Simulation summary

crystal  space group  case  theory  result
elpasolite cesium lithium lanthanum chloride  Fm-3m  +1.5% shear strain between [001] and [110]  GGA-PBEsol  computed E_gap 4.68 eV
Hg1 S2 Zn1  P3m1  -1.2% biaxial strain in the (0001) plane  GGA-PBEsol  a-axis length 3.901 Å; lattice parameter c 6.637 Å; ρ 6.267 g/cm³; mean nearest-neighbour (NN) spacing 2.367 Å; distance from sulfur to the closest atom in its first coordination shell 2.305 Å; maximum first-shell S–neighbour separation r_max 2.515 Å